cyclo[CH(SiI2)CHCHCHCH]* + * → cyclo[CH(SiI)CHCHCHCH]* + I* on Ni/Si-terminated NiSi(010), Miller indices referred to axes with b < a < c / rev-vdW-DF2 / I-Si bond length in the transition state (breaking bond): 3.40 Å / ν‡ (magnitude of the imaginary frequency, fixed slab): 32 1/cm / transition-state net Bader charge of the adsorbate: -1.24 e / change in forward activation energy on including zero-point energy: -0.01 eV